First-principles data

[vdW-DF2] BaAl2PbO6 (space group No. 148) (remark: doubtful): hole conductivity effective mass (directional harmonic mean) = 2.795 m_0
[rev-vdW-DF2] MnGeO2 (space group No. 36), (010)-plane biaxial strain: +2% (remark: doubtful): hole conductivity effective mass (directional harmonic mean) = 1.810 m_0
[rMS-RPBEl] CuAgSc2S3Te (space group No. 8): hole conductivity effective mass (directional harmonic mean) = 0.825 m_0
[PBEsol] CsRb2Au3Sb2 (space group No. 166): hole conductivity effective mass (directional harmonic mean) = 0.413 m_0, polycrystalline shear modulus in the Voigt-Reuss-Hill approximation = 9.39 GPa, Young's modulus (Voigt–Reuss–Hill average) = 24.33 GPa, second-order elastic constant C11 = 29.76 GPa, second-order elastic constant C12 = 11.18 GPa
[LDA] Ga2Al4P5As (space group No. 8), (001)-plane biaxial strain: +3%: hole conductivity effective mass (directional harmonic mean) = 0.265 m_0
[MS0] Cs4CdSc2Cl12 (space group No. 166) (remark: doubtful): hole conductivity effective mass (directional harmonic mean) = 2.080 m_0
[r²SCAN] Sr3Mg2Ag2As4 (space group No. 164): hole conductivity effective mass (directional harmonic mean) = 0.102 m_0
[PBEsol] ordered CdAl0.5In1.5Se4 (space group No. 166): hole conductivity effective mass (directional harmonic mean) = 0.878 m_0, polycrystalline shear modulus in the Voigt-Reuss-Hill approximation = 19.53 GPa, Young's modulus (Voigt–Reuss–Hill average) = 52.99 GPa, second-order elastic constant C11 = 97.90 GPa, second-order elastic constant C12 = 48.43 GPa
[LDA] Cu2TiSe2Te (space group No. 44), (001)-plane biaxial strain: +1.5%: hole conductivity effective mass (directional harmonic mean) = 0.561 m_0
[PBEsol] In2Al4P5Sb (space group P3m1) (remark: doubtful: the gap is so narrow that the bands may be inverted): hole conductivity effective mass (directional harmonic mean) = 0.270 m_0
[LDA] MgCN2 (magnesium carbodiimide) (space group No. 12): hole conductivity effective mass (directional harmonic mean) = 1.207 m_0
[rev-vdW-DF2] Cd2SnZn2Te5 (space group No. 8), Cm chemical order, 53% hetero-pairs (remark: doubtful): hole conductivity effective mass (directional harmonic mean) = 0.525 m_0
[r²SCAN] Ca2AgBiSe4 (space group P2/m): hole conductivity effective mass (directional harmonic mean) = 0.464 m_0, polycrystalline shear modulus in the Voigt-Reuss-Hill approximation = 26.66 GPa, Young's modulus (Voigt–Reuss–Hill average) = 69.01 GPa, Poisson's ratio νH in the Hill approximation = 0.294, polycrystalline longitudinal sound velocity = 3.997 km s⁻¹
[r²SCAN] ordered Al0.75Ga0.25O (space group No. 5), (001) plane strained biaxially by +2%, remaining dimensions unchanged (remark: doubtful): hole conductivity effective mass (directional harmonic mean) = 1.364 m_0
[LMBJ] SrSnO3 (strontium tin oxide) (space group No. 74), (100)-plane biaxial strain: +1% (remark: doubtful): hole conductivity effective mass (directional harmonic mean) = 1.924 m_0
[r²SCAN+D3(BJ)] ordered Ge0.4Sn0.6S0.4Se1.6 (space group No. 156) (remark: doubtful: the gap is so narrow that the bands may be inverted): hole conductivity effective mass (directional harmonic mean) = 0.523 m_0